Within r2SCAN meta-GGA, Sb substituting for Pd in amorphous Pd₈₀Si₂₀ (site-averaged) (remark: not checked against measurements; a learned potential made the glass; some hops differ from the host atom's; sites were chosen for an easy hop of the host's atom) is found to have a solute–vacancy binding energy for an adjacent Pd vacancy (positive = attraction) of 0.29 eV.